Simulation summary

Within r2SCAN, tetragonal TiNbHfN3 [I4mm] is found to have a formation energy from the elements of -1.7 eV atom⁻¹.
Within PET-OMat-S (machine-learned potential), rhombohedral Re3Ta2 [R-3m] is found to have a second-order elastic constant C44 of 133.1 GPa, a ν (Hill average) of 0.299, a longitudinal wave velocity of the polycrystalline aggregate of 4.903 km s⁻¹, an aggregate shear-wave velocity VS of 2.624 km s⁻¹ and a Debye temperature from elastic constants of 344.8 K.
hexagonal ordered Mg0.5Zn0.5O [P-6m2] (biaxial ε∥ = +2%, (0001) plane) was studied in PBEsol, where its unit-cell edge length a equals 3.545 Å, its lattice parameter c equals 4.209 Å, its crystallographic density Dx equals 4.413 g/cm^3, its avg. NN distance rNN equals 2.046 Å, its minimum first-shell coordination distance d_min of O equals 2.046 Å and its maximum distance from O to its first-shell neighbors equals 2.104 Å.
Within WC, cubic perovskite BaLiF3 (+3% axial strain in the [001] direction) is found to have an E_strained − E_unstrained of 3.569 meV/atom and a uniaxial normal stress (compression negative) of 3.320 GPa.
cubic PbCd3F8 [Pm-3m] was studied in PBEsol, where its low-frequency dielectric constant equals 11.
cubic Ag4Mg4SbAs3 [P-43m] was studied in PET-OMAD-S (machine-learned potential) (remark: doubtful: the cell and its end members may not have kept one structure), where its ΔH_mix relative to MgAgSb (F-43m) and MgAgAs (F-43m) equals 7.520 meV/atom.
Within PBEsol, half-Heusler TiCoSb [F-43m] (at 2 GPa) is found to have a calculated VBM–CBM gap of 1.1 eV.
tetragonal ZnNaGe [P4/nmm] (fixed NaAlGe cell) was studied in r2SCAN, where its near-Fermi-level density of states (DOS, window half-width ≈ 0.2 eV) equals 0.379 states/eV per atom, its free-carrier plasma energy averaged over all directions equals 4.761 eV, its unscreened plasma energy in the basal plane equals 5.484 eV, its Drude plasma frequency for light polarized along c equals 2.804 eV, its ⟨ρλ⟩ (orientational average) equals 16.28 10⁻¹⁶ Ω m² and its bulk resistivity × MFP, basal plane equals 12.91 10⁻¹⁶ Ω m².